Computed values

bare Ru(0001) versus amorphous SiO2 with 4.1 OH per nm², initial uptake of (1-ethyl-1,4-cyclohexadiene)(ethylbenzene)ruthenium after the inhibitor trimethoxy(propyl)silane (100 Pa; a full layer wherever it stays), precursor at 10 Pa; transition-state theory on r²SCAN+rVV10 (no better than guessing on published processes) (remark: this method missed its lab check on sticking probabilities; first steps on ideal surfaces, not a film's selectivity; one patch of a glass that a learned potential made; the limits are for a further step that takes 1 s or no time; the reference surface relaxed to a lower form; the slab has a lower form; this approach missed its lab check on selectivity; uptake on Ru(0001) is rough; uptake on SiO2 is rough); minimum log10 ratio of the uptake rate on Ru(0001) to that on SiO2 at 150 °C: -26.4; minimum log10 ratio of the uptake rate on Ru(0001) to that on SiO2 at 250 °C: -22.0; minimum log10 ratio of the uptake rate on Ru(0001) to that on SiO2 at 350 °C: -19.5; upper estimate of log10 of the uptake rate on Ru(0001) relative to SiO2 at 150 °C: -22.1; upper estimate of log10 of the uptake rate on Ru(0001) relative to SiO2 at 250 °C: -14.8; upper estimate of log10 of the uptake rate on Ru(0001) relative to SiO2 at 350 °C: -10.8